DFT results

crystal  space group  case  functional  remark  result
CH3OH adsorbed on the (111) face of iridium already covered with 1.9 cyclopentadienyl ligands per square nanometer  -  supercell area of 1.61 nm²  r2SCAN+rVV10//rev-vdW-DF2  the same calculation in rev-vdW-DF2 missed its lab check on clean surfaces; the layer has a lower arrangement that the search missed; the clean surface's cell may differ in width; it binds differently on the clean surface  change in adsorption energy from the clean surface (positive if weaker) 0.26 eV
Ti substituting for Hf in amorphous HfO2 sandwiched between Ru(0001) electrodes  -  2.8 Å from the outermost electrode layer at interface 1, site with 5 O + 3 Ru nearest neighbours, areal density 10.5×10¹³ cm⁻²  HSE06  one site in one model; includes a wider rearrangement of the stack; run without spin; a hybrid's energy for a metal is a doubtful reference; not checked against measurements  formation energy at the electrode's Fermi level (against hcp Ti and hcp Hf) 0.98 eV
monoclinic ZrO2  P21/c  La on Zr's site next to Sc on Zr's site, charge -1, spin 1/2, about C1 symmetry, nucleus: O with 3 Zr at 2.05 to 2.15 Å, 4.91 Å from the atom with the most spin  DD-PBE0 on HSE06 geometries  this charge is never the stable one  isotropic ¹⁷O hyperfine coupling a -2.80 MHz; axial ¹⁷O hyperfine coupling b (A∥ = a + 2b) -2.82 MHz; quadrupole coupling eQVzz/h of ¹⁷O -0.54 MHz; net spin on the atom (in its Voronoi cell) 0.016 electrons
hydroxylated hexagonal La2O3(0001) (10.0 OH/nm²)  -  C atom (in C7H11HfN; bonded to H, 2 C and Hf; one of 5 alike) of the adsorbed product of the step O-H* + O-Hf(C5H5)(NMe2)2* → (O)2Hf(C5H5)(NMe2)* + HNMe2 (earlier: HfCp(NMe2)3 binds at O-H and loses NMe2 as HNMe2), coverage 0.83 × 10¹⁴ cm⁻²  r2SCAN ΔSCF on r2SCAN+rVV10 geometries  not checked against measurements; one of several forms of this termination; the surface is metastable, as it has a lower form; the product may have lower forms  initial-state part of the C 1s shift (relative to C bonded to H, 2 C and Hf in gaseous HfCp(NMe2)3) -0.40 eV
Si(111), with one OH on each top Si atom  -  ordered monolayer of the aminosilane C22H49NSi (O-H* + R-SiMe2(NMe2) → O-SiMe2R* + HNMe2, R = octadecyl), packing density 3.13 molecules/nm², 2 per supercell  rev-vdW-DF2  this kind of calculation missed its lab check  monolayer thickness (from the uncoated surface's top atom to the molecules', not counting H) 15.2 Å
Mo-doped MgZnO2 (Pmc2₁), 6.25% Mo_Mg, 1.3×10²¹ cm⁻³  -  ordered alloy, periodic array of neutral dopants, at the undoped r2SCAN lattice, site symmetry 1, no spin-orbit coupling  TASK on r2SCAN geometries  not checked against measurements; another form is close in energy, and other methods may prefer it; its carriers are neither clearly free nor bound  computed mean energy of the lowest majority-spin Mo d level in the gap (above the valence band edge) 2.49 eV; computed bottom of the lowest majority-spin Mo d level in the gap (above the valence band edge) 2.48 eV; computed top of the lowest majority-spin Mo d level in the gap (above the valence band edge) 2.49 eV; filling of the lowest majority-spin Mo d level in the gap 100 %; share on Mo of the lowest majority-spin Mo d level in the gap 79 %
monoclinic gallia  -  Mg_Ga–Fe_Ga center, charge 0, spin 2, on the Ga site with 6 O at a mean 2.00 Å and the Ga site with 6 O at a mean 2.00 Å, about C1 symmetry  HSE06  -  net spin on all the Fe atoms 3.63 electrons; net spin on all the Ga atoms 0.04 electrons; net spin on all the Mg atoms 0.00 electrons; net spin on all the O atoms 0.33 electrons
GaAlSb2  P-4m2  Te on Sb's site, an ordered alloy, with the pure elements as reservoirs  HSE06  not checked against measurements  formation energy with Fermi level in mid gap -0.08 eV; most stable charge with Fermi level in mid gap 1 e; formation energy with Fermi level at valence band top (charge +1) -0.63 eV
the reaction AlH2(CH3)* → AlH2* + CH3* on Al/Ru-terminated RuAl(110)  -  -  harmonic transition-state theory on rev-vdW-DF2  this method missed its lab check on barriers; a bond is so stretched that an adsorbate may be little more than its pieces; the barrier may be far too high, as the path may not begin at the reactant's lowest pose; no saddle, as the path falls straight to the products  log10 of the forward rate constant in s⁻¹ (200 °C) -1.3; log10 of the forward rate constant in s⁻¹ (300 °C) 0.9; log10 of the forward rate constant in s⁻¹ (400 °C) 2.5
m-HfO2  -  Tc on Hf's site, charge +2, spin 1/2, about C1 symmetry, nucleus: O with 1 Tc at 1.82 Å and 2 Hf at 2.24 to 2.25 Å, 1.82 Å from the atom with the most spin  r2SCAN on HSE06 geometries  in a test radical the isotropic part was over 25% off the all-electron value  isotropic ¹⁷O hyperfine coupling a -1.70 MHz; axial ¹⁷O hyperfine coupling b (A∥ = a + 2b) -11.4 MHz
hydroxylated rutile SnO2(110), with 4.7 terminal OH and 4.7 bridging OH per nm²  -  ordered monolayer of the aminosilane C22H49NSi (O-H* + R-SiMe2(NMe2) → O-SiMe2R* + HNMe2, R = octadecyl), packing density 2.33 molecules/nm², 1 per supercell  optB88-vdW on rev-vdW-DF2 geometries  this kind of calculation missed its lab check; sensitive to the slab's thickness; such changes were mostly too negative  change in work function on coating (the step in the vacuum level, with no band bending) -0.22 eV
gallium(III) nitride  -  Ge_Ga–Fe_Ga center, charge 0, spin 2, about C1 symmetry, nucleus: Ge with 4 N at 1.83 to 1.89 Å, part of the defect, 3.22 Å from the atom with the most spin  PBEsol on HSE06 geometries  the isotropic part lacks core polarization  isotropic ⁷³Ge hyperfine coupling a 2.10 MHz; axial ⁷³Ge hyperfine coupling b (A∥ = a + 2b) -0.07 MHz